Task: estimate the MACE-MPA-0 (machine-learned potential) result for ordered CoGe0.25Si0.75 [R3] (+1% strain applied along the [1-100] axis).
Answer: volume 11.2 A^3/atom

Q: What does PW91 give for TaNb5 [P2/m] (on the lattice of TaW5)?
A: The D(E) averaged from about 0.2 eV below to about 0.2 eV above E_F is 1.336 states/eV per atom.

Q: What does DFT-PBEsol give for SrPbTi2O6 [Amm2] (-3% equibiaxial strain in (001)) (remark: doubtful)?
A: The hole eff. mass (directional harmonic avg.) is 1.365 m_e.

Q: What does DFT-PBE give for AlScO3 [Pm-3m]?
A: The conduction-band effective mass is 0.63 m_e.